Calculated properties

Compound, Space group, Case, Functional, Remark, Result
zinc-blende GaAs, F-43m, "Be on Ga's site next to Ga on As's site, charge -1, atom: Be with 3 As at 2.21 Å, part of the defect", r²SCAN ΔSCF, "such values missed their lab check, which had only other elements; one k-point can split like atoms by about 0.3 eV; functionals differ on Be's initial-state shifts", "initial-state component of the Be 1s XPS chemical shift, referenced to beryllium substituting for gallium in the -1 charge state 0.39 eV; final-state contribution to the Be 1s core-level shift relative to Be on the Ga site in charge state -1 0.10 eV"
BN, F-43m, "Be on B's site next to S on N's site, charge 0, atom: Be with 3 N at 1.61 Å and 1 S at 1.85 Å, part of the defect", r²SCAN ΔSCF, "such values missed their lab check, which had only other elements; functionals differ on Be's initial-state shifts", "initial-state component of the Be 1s XPS chemical shift, referenced to beryllium substituting for boron in the -1 charge state 0.98 eV; final-state contribution to the Be 1s core-level shift relative to Be on the B site in charge state -1 -0.17 eV"
wurtzite beryllium oxide, P6_3mc, "V_Be–V_O complex, charge -2, atom: Be with 4 O at 1.54 to 1.71 Å, 2.6 Å from the defect", r²SCAN ΔSCF, "such values missed their lab check, which had only other elements; functionals differ on Be's initial-state shifts", "initial-state component of the beryllium 1s XPS chemical shift, referenced to the defect-free host -1.58 eV; screening contribution to the Be 1s binding-energy shift with respect to the pristine crystal -0.02 eV"